Simulation summary

Crystal	System	Method	Remark	Result
nitrogen substituting for oxygen in amorphous InGaZnO4 generated with a cooling rate of 270 K/ps	O site with Ga–O = 1.89 Å and Zn–O = 2.04, 2.04, 2.10 Å before defect formation	DFT (r2SCAN)	a learned potential made the glass; not checked against measurements, and a related check on crystals missed; a single hole may be bound too weakly; one site in one model; may include the glass's own relaxation	defect correlation energy U_eff -0.04 eV
one Si atom replacing C in the vicinity of the SiO2/4H-SiC(1-100) interface	layer: amorphous SiO2, distance from interface 1: 0.2 Å, bonded atoms: 1 O + 3 Si	TASK	one site in one model; includes a wider rearrangement of the stack; the same calculation in HSE06 missed its lab check	U_eff (q = +1) 1.19 eV